Computed values

According to PBEsol+DMFT, the Mn<sub>Pb</sub> defect in B1 lead sulphide (on 1 of 16 sublattice sites) has a largest screened d-shell local moment in the paramagnetic phase of 4.821 μ_B and a maximum short-time (τ = 0) d-shell moment of 4.840 μ_B.
At the Stillinger-Weber (force field) level, CdHg6SeTe4S2 [Cm] shows a volume per atom of 30.1 Å³/atom.
At the rVV10 level, Sr<sub>2</sub>ZnO<sub>2</sub>I<sub>2</sub> [I4/mmm] shows an E<sub>form</sub> of -2.20 eV atom⁻¹.
According to GGA-PBEsol, intermetallic AuCuAg<sub>2</sub> [P4/mmm] (remark: doubtful: the cell and its end members may not have kept one structure) has a ΔE<sub>mix</sub> vs. Pm-3m AuCu<sub>3</sub> and Pm-3m AuAg<sub>3</sub> of 55.39 meV per atom.
According to GGA-PBEsol, a (010) film of Sr2Zn3O5 (about 8 Å thick (on the ordered crystal's own axes), with Cd for the outermost Zn) has a calculated minimum vertical band gap of 1.310 eV.
At the optB88-vdW level, the Ta<sub>W</sub> defect in tungsten diarsenide [C2/m] (25% Ta-doped) shows a density of electronic states g(E) within roughly 0.4 eV on either side of the Fermi level of 0.462 states/eV per atom.
According to GAM, the Co<sub>Fe</sub> defect in zirconium iron nitride Zr<sub>3</sub>FeN [Cmcm] (on 1 of 6 sublattice sites) (remark: doubtful: it includes the strain energy of another functional's geometry) has a ΔE<sub>sub</sub> of -1.11 eV.
At the HSE level, a neutral Ta vacancy in Ta3W2Mo3 [R-3m] (32-atom cell) shows a density of electronic states g(E) within roughly 0.4 eV on either side of the Fermi level of 0.544 states/eV per atom.
According to MACE-MPA-0 (machine-learned potential), the neutral V<sub>Gd</sub> defect (site 2 of 4) in strontium gadolinium oxide Sr<sub>3</sub>Gd<sub>4</sub>O<sub>9</sub> [R3] (32-site supercell, all Δμ = 0 relative to the elemental phases) has a defect formation energy of 10.21 eV.
At the WC level, the Os<sub>Fe</sub> defect in tau4-FeAl<sub>3</sub>Si<sub>2</sub> [Pbcn] (on 1 of 4 sublattice sites) shows a density of electronic states g(E) within roughly 0.4 eV on either side of the Fermi level of 0.255 states/eV per atom.
At the GGA-PBEsol level, Mg substituting for Zn in wurtzite ZnTe [P63mc] (1 in 18) shows a ΔE<sub>sub</sub> of -0.74 eV.
According to PBEsol+DMFT, the (110) surface of Hf5VRu4 [P4/mmm] (4.5 Å film) (remark: not the ground state) has a largest screened d-shell local moment in the paramagnetic phase of 0.572 μ_B, a maximum short-time (τ = 0) d-shell moment of 2.083 μ_B and a QP mass enhancement of 1.144.
At the HSE level, a (11-20)-oriented surface of rubidium potassium sodium arsenide RbK3Na2As2 [P3m1, no. 156] (10.6 Å thick film) shows a calculated minimum vertical band gap of 0.647 eV.
According to r²SCAN, the (100) facet of intermetallic Zr<sub>3</sub>FeCu [C2/m] (11.8 Å thick layer) has a density of electronic states g(E) within roughly 0.2 eV on either side of the Fermi level of 0.884 states/eV per atom.
At the GGA-PBEsol level, the (001) facet of MgB<sub>2</sub>C<sub>2</sub> [Pnnm] (9.7 Å thick layer) shows an E<sub>vac</sub> − E<sub>CBM</sub> of 3.79 eV.
At the HISS level, WMn2Si [Fm-3m] shows a calculated E<sub>g</sub> of 0.00 eV.